Compound & Symmetry & Method & Remark & Magnetic moment [μB per atom] \\
\hline
Ga2Ni6Gd3 & Im-3m & r2SCAN & the magnetic order is undecided & 2.0 \\
La3SiI3 & I4132 & r²SCAN+rVV10 & - & 0.0 \\
ruthenium metal (Ru) & - & r2SCAN & - & 0.0 \\
cobalt blue (CoAl2O4) & - & r2SCAN & - & 0.0 \\